Calculated properties

crystal	functional	interface energy [J m-2]
film of ZrNi3 on AlGaN2(0001)	r2SCAN	1.38
MgLa on ZnO(000-1)	r2SCAN	-8.10
film of ZrSi2 on Si(110), with interfacial Sn	r2SCAN	1.28
film of V on Ga2AsP(110)	r2SCAN	0.32
Ta on BP(110)	r2SCAN	0.56
film of YC2 on β-Ga2O3(-201)	r2SCAN	-1.78
TiC on ZnO(10-10)	r2SCAN	-2.99
RhGe on ZnO(10-10)	r2SCAN	1.57